Compound; Symmetry; Functional; Remark; Formation energy referenced to the Pmmn phases of IrB₂ and PtB₂ [meV/atom]
IrPt3B8; Fmm2; DFT (r2SCAN); doubtful: the cell and its end members may not have kept one structure; 15.22
IrPtB4; Pmm2; RPA@r2SCAN; -; 20.27